hydroxylated α-quartz SiO2(0001) (9.7 geminal silanols/nm²), etch step (*O)2SiCl2 + HF(g) → (*O)SiCl2F + *OH (HF breaking the Si-O back bond), 1.44 nm² cell; HSE06-D3(BJ)//r²SCAN+rVV10 with a ωB97M-V cluster correction (remark: not checked against measurements); adsorption energy ΔE_ads of the unreacted species (more negative = more strongly bound) -0.44 eV; reaction energy ΔEr (product relative to isolated reactants) 0.11 eV
2×1-reconstructed Si(001) with unrebonded SB steps, otherwise H-terminated, reaction GeCl2(g) → GeCl2* (addition to dangling bonds; the Ge atom bridges the two sites) at two neighbouring atoms of a step's edge (bare Si and bare Si), 4.73 nm² cell; rev-vdW-DF2//r²SCAN+rVV10 (remark: not checked against measurements; its electronic state is in doubt; one of the step's bonds has already formed); E_ads of the unreacted molecule (negative = bound) -1.18 eV
2×1 reconstruction of the clean Si(001) surface, reaction Si2H6(g) → Si2H5* + H* (dissociative adsorption) at the two atoms of one dimer (bare Ge and bare Ge), 2.36 nm² cell; RPBE//r²SCAN+rVV10 (remark: not checked against measurements); E_ads of the unreacted molecule (negative = bound) 0.15 eV; ΔE_rxn from the separated reactants to the product -0.89 eV